DD-PBE0 on HSE06 geometries predicts that the Zn_Al–V_N center in wurtzite AlN (P6_3mc) (charge -1, spin 1/2, about Cs symmetry, nucleus: Al with 3 N at 1.90 to 1.94 Å, 3.11 Å from the atom with the most spin, mean of 2 alike) has an e²qQ/h of ²⁷Al of 6.44 MHz and a local spin population from Voronoi analysis of 0.168 electrons.